Calculated properties

Task: estimate the PET-OMat-S (machine-learned potential) result for YNi2P2C (I4/mmm).
Answer: elastic stiffness constant C44 48.85 GPa, isotropic Poisson ratio (VRH) 0.343, polycrystalline P-wave velocity 6.406 km s⁻¹, transverse sound velocity v_t of the polycrystalline aggregate 3.132 km s⁻¹ and Debye temperature from elastic constants 440.1 K